PBE0-D3(BJ)//ωB97X-D3(BJ) gives gaseous NiF(iPr-amd) (name: (N,N'-diisopropylacetamidinato)fluoronickel) (remark: not checked against measurements; the double hybrid and the other functionals disagree) a vertical electron affinity of 0.80 eV. ωB97M-V//ωB97X-D3(BJ) predicts that gaseous Mo(CO)5(py) (name: pentacarbonyl(pyridine)molybdenum) (remark: not checked against measurements) has a vertical electron affinity of 0.39 eV, an adiabatic electron affinity of 0.68 eV and a vertical electron detachment energy of the anion of 0.80 eV. B2GP-PLYP-D3(BJ)//ωB97X-D3(BJ) predicts that gaseous Ti(CF3)4 (name: tetrakis(trifluoromethyl)titanium) (remark: not checked against measurements) has a vertical electron affinity of 3.26 eV, an adiabatic electron affinity of 3.95 eV and a vertical electron detachment energy of the anion of 4.48 eV.